Calculated properties

HSE run on In-site W near the a-HfO2/a-In3GaZn2O8 interface, 0.7 Å into the amorphous In3GaZn2O8 from interface 2, at a site bonded to 6 O (remark: one site in one model; shallow levels aren't counted; includes a wider rearrangement of the stack) finished: charge state stable throughout the band gap of amorphous In3GaZn2O8 = 3 e